DFT results

Within PET-OMat-S (machine-learned potential), In replacing Cd (InCd) in Rb$_{2}$CaCdF$_{6}$ (space group Fm-3m, No. 225) (1 out of 4) is found to have a ΔE$_{sub}$ of 0.02 eV.
Within r²SCAN+SOC, Sn replacing Zn (SnZn) in Ir$_{2}$Zn$_{2}$Ga (space group P4/mbm, No. 127) (1 out of 12) (remark: doubtful: it includes the strain energy of another functional's geometry) is found to have a ΔE$_{sub}$ of 0.62 eV.
Within r²SCAN+SOC, Sn replacing Ge (SnGe) (4-fold site) in Ca$_{2}$PtGe$_{2}$ (space group C2/m, No. 12) (1 out of 12) (remark: doubtful: it includes the strain energy of another functional's geometry) is found to have a ΔE$_{sub}$ of 0.09 eV.
Zn replacing In (ZnIn) (6-fold site) in In$_{3}$S$_{4}$ (space group I4$_{1}$/amd, No. 141) (1 out of 12) was studied in PBEsol, where its ΔE$_{sub}$ equals -0.53 eV.
Sc replacing vanadium (Sc$_\text{V}$) in CaV$_{2}$O$_{5}$ (space group Pmmn, No. 59) (1 out of 8) was studied in r2SCAN, where its ΔE$_{sub}$ equals -1.56 eV.
Within PET-OMAD-S+D3(BJ) (machine-learned potential), P replacing S (PS) (site 2 of 6) in ordered WS$_{1.5}$Te$_{0.5}$ (space group P3m1, No. 156) (1 out of 18) is found to have a ΔE$_{sub}$ of 1.28 eV.
Within PBEsol, Ta replacing Sc (TaSc) (4-fold site) in Sc$_{5}$Co$_{2}$Te (space group Fmmm, No. 69) (1 out of 20) is found to have a ΔE$_{sub}$ of 0.35 eV.
Ir replacing Si (IrSi) in akimotoite (magnesium metasilicate) (space group R-3, No. 148) (1 out of 14) was studied in r²SCAN+D3(BJ) (remark: doubtful: the run may have ended in a false, metastable or unconverged electronic or spin state), where its ΔE$_{sub}$ equals 7.84 eV.